Calculated properties

compound; case; method; remark; shortest Rh-Rh bond length at the adsorbate/surface interface [Å]; nearest surface Rh distance from adsorbate C [Å]; longest intra-adsorbate C-C bond length [Å]; max. Rh-C bond length (adsorbate) [Å]; d_C–O of the adsorbed species [Å]
Rh(EtCp)(CO)2 adsorbed on Rh(111) precovered with 7.6 O per nm²; surface cell area 1.57 nm²; rev-vdW-DF2; "the layer rearranges into a higher form than its reference, and a lower one may exist; the layer has a lower arrangement that the search missed; the search may have missed a lower arrangement of the layer"; 2.62; 1.96; 1.54; 2.28; 1.17